With ωB97X-D3(BJ), we obtain for gaseous B(allyl)Cl2⁻ (doublet, anion of: (allyl)dichloroborane) a lowest spin population on an individual chlorine atom from Hirshfeld analysis of 0.01 and a highest Hirshfeld-partitioned spin population at a single Cl center of 0.02.

With transition-state theory on rev-vdW-DF2//r2SCAN+rVV10 (no better than guessing on published processes), we obtain for the initial uptake of HfCl4 after the inhibitor C6H6 (100 Pa; a full layer wherever it stays) on bare Ru(0001) surface relative to amorphous HfO₂ with 6.7 OH nm⁻² (precursor at 10 Pa) (remark: this method missed its lab check on sticking probabilities; first steps on ideal surfaces, not a film's selectivity; one patch of a glass that a learned potential made; the limits are for a further step that takes 1 s or no time; this approach missed its lab check on selectivity; uptake on HfO2 may be too high; uptake on Ru(0001) is rough) a lower bound on the orders of magnitude by which uptake is faster on Ru(0001) than on HfO₂ at 150 °C of -17.8 and an upper limit of the common logarithm of the uptake rate on Ru(0001) divided by that on HfO₂, 150 °C of -10.6.